First-principles data

Calculations on a Si dangling bond (backed by two Si and one O) near the interface of SiO2 on Si(001) under 1.5% biaxial compression (0.7 Å into the Si from interface 2, total charge 0, reaction: Si• + H2 → Si-H + H) with HISS (remark: one path at one site in one model; the released atom ends up bonded, not free; the same calculation in HSE06 missed its lab check) yield an E_IS − E(DB⁰) − E(H₂, gas) of 0.60 eV, an E_TS − E(DB⁰) − E(H₂, gas) of 1.18 eV and an E_FS relative to neutral DB + H₂(g) of 0.64 eV. Calculations on a hollow-site C adatom dangling bond backed by three Si near the SiO₂/4H-SiC interface on the polar faces (model 3) (0.5 Å into the amorphous SiO2 from interface 1, the Si face, (0001), of 4H-SiC against SiO2, total charge 0, reaction: C• + H2 → C-H + H) with r2SCAN+rVV10 (remark: one path at one site in one model; the reactants have a lower arrangement; the same calculation in HSE06 missed its lab check) yield an E_IS − E(DB⁰) − E(H₂, gas) of 0.26 eV.